Calculated properties

When the etch step (*N)3Si(NH2) + HF(g) + NH3(g) → (*N)2SiF(NH2) + *NH + NH3(g) (HF breaking the Si-N back bond, with NH3 as the proton's relay) on NH$_{2}$/NH-terminated a-Si$_{3}$N$_{4}$ (4.3 NH$_{2}$ nm⁻², 4.3 NH nm⁻²) (Si site with initial Si-N bond lengths of 1.73, 1.73, 1.79 and 1.79 Å, cleavage of the 1.79 Å bond, 1.16 nm² surface cell) is calculated with HSE06-D3(BJ)//r²SCAN+rVV10 (remark: not checked against measurements; one patch of a glass that a learned potential made; one site of one small amorphous model; the surface is metastable, as it has a lower form), the co-adsorption energy of both molecules before reaction (negative if bound) is -1.44 eV.